DFT results

Fe$_3$Co$_8$Ni$_{12}$B$_6$ in Fm-3m / r2SCAN / volume 10 Å³ per atom
LaYCu$_2$O$_2$Se$_2$ in Pmma / HSE06 / net magnetic moment 0.0 μB per atom